Q: What does GGA-PBEsol give for Ni2PdCoFe6 (P4mm) (-1.5% [100] uniaxial strain)?
A: The calculated band gap is 0.00 eV.

Q: What does MACE-MPA-0 (machine-learned potential) give for BiLaBa (I4/mmm)?
A: The formation energy is -0.78 eV/atom.

Q: What does PET-OMat-S (machine-learned potential) give for GaInPSb (R3m) (remark: without LO-TO splitting)?
A: The highest zone-center phonon frequency is 315 cm-1.

Task: estimate the PET-MAD-S 1.6 (machine-learned potential) result for NbHfP2 (P-3m1) (P-3m1 chemical order, 10% hetero-pairs).
Answer: volume 17.1 Å³/atom

Task: estimate the r²SCAN result for MnMgSe2 (P-4m2) (under 1 GPa).
Answer: largest spin moment on one atom 4.252 μB

Q: What does GGA-PBE give for Pb2STe (P4/mmm)?
A: The formation energy is -0.40 eV/atom.

Task: estimate the GGA-PBE result for IrOS (Cmmm).
Answer: lattice constant a 6.415 Å, lattice constant b 7.698 Å, lattice constant c 3.401 Å, density 9.503 g/cm³ and mean distance to the nearest neighbour 2.121 Å

Q: What does WC give for YInAlN3 (P3m1) (-1% biaxial strain in the (0001) plane)?
A: The mean electron effective mass is 0.43 m_e.

Task: estimate the GGA-PBE result for Al4ZnAg2Pd (Amm2).
Answer: density of states within about 0.2 eV of the Fermi level 0.241 states/eV per atom

Task: estimate the PBE+D3(BJ) result for RbBiO2 (R-3m).
Answer: bulk modulus 70 GPa

Q: What does GGA-PBEsol give for manganese titanate (Imma) (remark: not the ground state; doubtful: the gap is so narrow that the bands may be inverted)?
A: The hole mass (harmonic mean over directions) is 1.317 m_e.

Q: What does rev-vdW-DF2 give for shandite SnInCo3S2 (-1.5% (11-20) biaxial strain)?
A: The energy relative to the unstrained cell is 5.053 meV/atom and the mean in-plane stress, positive in tension is -3.449 GPa.

Q: What does MACE-MPA-0 (machine-learned potential) give for Ga2In3PSb4 (R3m)?
A: The volume is 31.5 Å³/atom.

Q: What does GGA-PBEsol give for Zn3MgO4 (P3m1) (+1.2% (11-20) biaxial strain)?
A: The volume is 11.9 Å³/atom.

Task: estimate the revPBE result for hcp copper (P6_3/mmc).
Answer: density of states within about 0.2 eV of the Fermi level 0.315 states/eV per atom and mean Fermi velocity 10.32 10⁵ m/s

Q: What does MACE-MPA-0 (machine-learned potential) give for CaPbSn2O6 (Amm2)?
A: The volume is 14.0 Å³/atom.